{"compound": "amorphous InGaZnO4 with a low mass density of 5.53 g cm⁻³", "system": "O atom (bonded to 1 In and 2 Ga at 1.81 to 2.18 Å), pristine, quenched model 5", "method": "r2SCAN with semicore states", "remark": "such values missed their lab check; a learned potential made the glass; the sign means little, as η is near 1", "¹⁷O quadrupolar coupling constant C_Q [MHz]": -4.09}